Computed values

Calculations on FeNi2Te [Cmcm, no. 63] with r2SCAN meta-GGA yield a mass per unit volume of 8.21 g/cm³, an energy relative to competing phases of 87 meV atom⁻¹, an atomization energy per atom of 4.13 eV per atom and a density of states at the Fermi level of 0.69 per eV per atom. Calculations on interstitial H in Nb2Re [P-3m1] with r2SCAN meta-GGA yield a change in total magnetization of the cell upon insertion of one H atom of 0.00 Bohr magnetons. Calculations on Ba2SnTe4 [Ama2, no. 40] with r2SCAN+rVV10 yield a calculated smallest direct gap of 1.32 eV. Calculations on Cu in an interstitial position in TlNbO4 [P2/c, no. 13] with r2SCAN meta-GGA yield a Cu binding energy (one added atom) of -1.68 eV, a volume change on inserting one Cu atom of 17.7 Å3 and a change in total magnetization of the cell upon insertion of one Cu atom of 1 Bohr magnetons. With r2SCAN+rVV10, we obtain for LiRh5In6 [Pmmn, no. 59] a formation energy per atom of -0.5 eV per atom. With G0W0@r2SCAN, with spin-orbit coupling where it matters, averaged at 300 K, over all directions, we obtain for TmAgSe2 [Pnma, no. 62] (start: r²SCAN, carriers: holes) (remark: without spin-orbit coupling) a G₀W₀ mean hole effective mass mh* of 0.72 m_e. Calculations on a (010)-oriented surface of LiCuMgSnS4 [Pc, no. 7] with r2SCAN meta-GGA yield a surface energy γ of 0.4 J m-2. With HSE06 with spin-orbit coupling, we obtain for CsPaP2 [R-3m, no. 166] a calculated band-gap energy of 2.0 eV. Calculations on LuYCu2O4 [R-3m, no. 166] with r2SCAN meta-GGA yield a splitting between the spin-up and spin-down conduction band minima of 0.00 eV, an energy of the next band above the CBM at the same k-point, relative to the CBM of 1.48 eV, a minimum splitting between the top two valence bands near the VBM of 0.00 eV, a hole effective mass in the lightest direction of 2.23 m_e, a highest hole effective mass in any crystal direction of 10.03 m_e and an energy separation between the VBM and the opposite-spin valence band edge of 0.00 eV. With r2SCAN meta-GGA, we obtain for Y12Co35PdB24 [Cmmm, no. 65] (remark: the magnetic order is undecided) a maximum atomic magnetic moment μ_max of 0.73 Bohr magnetons, a magnetisation μ0M of 0.00 T, a magnitude of the spin polarization at the Fermi level of 2 % and a magnetic energy difference ΔE = E_other − EFM (lowest-energy other order) of -16.5 meV per magnetic atom. With r2SCAN+rVV10 (on a learned potential's structures, which DFT didn't relax again where its forces were small, with any size correction from that potential's own relaxations), we obtain for HfTi2O6 [I41/amd, no. 141] (ion: O, by: vacancy, directions: 1) a migration energy for vacancy-mediated O diffusion along the most favorable pathway of 0.40 eV. Calculations on a (110)-oriented surface of Ti3Ru5B2 [P4/mbm, no. 127] with r2SCAN meta-GGA yield a surface energy γ of 2.8 J m-2. Calculations on BaSc6Te8 [P2/m, no. 10] with r2SCAN meta-GGA yield a magnetic moment of 0.0 μB/atom. Calculations on SrIr4Sn6 [I-42m, no. 121] with r2SCAN meta-GGA yield an atomic volume of 22 Å3/atom. Calculations on CaAcSi2 [Amm2, no. 38] with r2SCAN meta-GGA yield a bulk modulus B0 of 58 GPa. Calculations on a (010)-oriented surface of wurtz-stannite Cu2HgSiS4 with r2SCAN meta-GGA yield a surface energy γ of 0.2 J m-2.